Computed values

Calculations on Be on In's site next to O on P's site in zinc-blende InP [F-43m] (charge +2, Cs symmetry, local vibrational mode: the 6th highest of 8 found about its light atoms) with r2SCAN yield a squared amplitude of the normalized mass-weighted eigenvector on a P atom 1.60 Å from the defect O of 0.35, a mode KE fraction on one P at 2.16 Å from defect Be (higher of 2 values) of 0.14, a fraction of the mode's kinetic energy on a P atom 2.16 Å from the defect's Be atom (smaller fraction of 2 such atoms) of 0.13, a kinetic energy distribution (KED) fraction for the Be atom in the defect of 0.13 and a kinetic energy distribution (KED) fraction for the O atom in the defect of 0.07.

With r2SCAN, we obtain for Mn on Ga's site next to Si on Ga's site in wurtzite GaN [P63mc] (charge +1, Cs symmetry, local vibrational mode: the 3rd highest of 8) (remark: may lie within the host's longitudinal optical band) a fraction of the mode's kinetic energy on an N atom 1.78 Å from the defect's Si (larger fraction of 2 such atoms) of 0.36, a kinetic energy distribution (KED) fraction for the more weakly contributing of 2 N atoms located 1.78 Å from the defect Si of 0.27 and a kinetic energy distribution (KED) fraction for the Si atom in the defect of 0.17.